At the rVV10 level, WTiSe3Te in P3m1 (-4.5% biaxial strain in the (0001) plane, other dimensions held) shows a min. optical phonon freq. at Γ (imag. as negative) of 17.40 cm⁻¹. At the PET-OMat-S (machine-learned potential) level, orthorhombic Na$_2$InGaH$_4$ in Amm2 shows a min. optical phonon freq. at Γ (imag. as negative) of 46.78 cm⁻¹. At the LDA level, alpha-SnS in Pnma (-2.25% uniaxial strain along [010]) (remark: doubtful: it relaxed to a cell whose proportions differ from the given one's by over 8%) shows a min. optical phonon freq. at Γ (imag. as negative) of 40.37 cm⁻¹. According to HSE, monoclinic In$_2$AlGaN$_2$Sb$_2$ in Pm has a min. optical phonon freq. at Γ (imag. as negative) of 33.36 cm⁻¹. At the HISS level, TiV3C2 in P3m1 shows a min. optical phonon freq. at Γ (imag. as negative) of -255.3 cm⁻¹. According to N12, tetragonal AgPbSeF in P4/nmm (-1.5% biaxial strain in (001), no Poisson relaxation) has a min. optical phonon freq. at Γ (imag. as negative) of 45.25 cm⁻¹, a ⟨ε$_∞$⟩ of 10.02 and a n$_{avg}$ (long-wavelength limit, mean over directions) of 3.165. At the HSE level, tetragonal MoZn$_3$ in P4/mmm shows a min. optical phonon freq. at Γ (imag. as negative) of 79.08 cm⁻¹. At the r²SCAN level, tetragonal NbRh$_2$Al$_3$ in P4/mmm ((001) in-plane biaxial strain of -2%) shows a min. optical phonon freq. at Γ (imag. as negative) of 118.6 cm⁻¹. According to WC, tetragonal Cd$_2$PtAg in P4/mmm has a min. optical phonon freq. at Γ (imag. as negative) of 80.49 cm⁻¹. At the r²SCAN level, γ′-TiCo$_3$ ((111) in-plane biaxial strain of -3.6%) (remark: doubtful) shows a min. optical phonon freq. at Γ (imag. as negative) of 191.8 cm⁻¹. According to r²SCAN, monoclinic Ni$_3$Sn$_4$ in C2/m (at 20 gigapascals) has a min. optical phonon freq. at Γ (imag. as negative) of 114.2 cm⁻¹. According to HSE06+D3(BJ), tetragonal Cu$_2$BrI in P4$_2$cm has a min. optical phonon freq. at Γ (imag. as negative) of -29.43 cm⁻¹.